| compound | symmetry | system | theory | result |
|---|---|---|---|---|
| AsCuIn₂Te₂ | I-4m2, no. 119 | - | r²SCAN | formation energy from the elements -0.38 eV atom⁻¹ |
| Ge₂Si | P-3m1, no. 164 | (10-10)-oriented surface, 6.8 Å slab, dangling bonds saturated with H | r²SCAN | electron affinity χ 3.18 eV |